{"compound": "α-In2Se3-type monolayer of Ga2Se3 at the transition state of uniform polarization reversal", "system": "the polar form is taken with its fourfold metal below and sixfold above, doped by two symmetric gates, carriers at 300 K, atoms held fixed", "method": "LDA", "remark": "not checked against measurements", "electronic free energy relative to its polar form with 10×10¹³ holes per cm² [meV per 5-atom cell]": 26.70, "electronic free energy relative to its polar form with 3×10¹³ holes per cm² [meV per 5-atom cell]": 69.90, "electronic free energy relative to its polar form with 1×10¹³ holes per cm² [meV per 5-atom cell]": 85.50, "electronic free energy relative to its polar form with no carriers [meV per 5-atom cell]": 93.81, "electronic free energy relative to its polar form with 1×10¹³ electrons per cm² [meV per 5-atom cell]": 97.38, "electronic free energy relative to its polar form with 3×10¹³ electrons per cm² [meV per 5-atom cell]": 104.36}